First-principles data

Formula; Symmetry; Theory; Average distance from Se to its 5 nearest neighbors [Å]
ordered In3Te2Se0.5S1.5; P1, #1; r2SCAN; 2.867